Computed values

| Crystal | Space group | Functional | Remark | Energy of mixing from Pb5Sn3S8 and Cd5Sn3S8 in the Pmm2 structure [meV/atom] |
|---|---|---|---|---|
| Cd3Pb2Sn3S8 | Pmm2, #25 | HSE06 hybrid DFT | doubtful: it includes the strain energy of another functional's geometry | 33.10 |